DFT results

1. adsorbed AlH3 on Mo(110): r²SCAN+rVV10//rev-vdW-DF2 (remark: the same calculation in rev-vdW-DF2 missed its lab check; some starts fell apart, so it may be short-lived) surface binding energy of the adsorbate, Eb (negative if bound) -3.54 eV, E_f relative to Al(s) and H2(g) -1.99 eV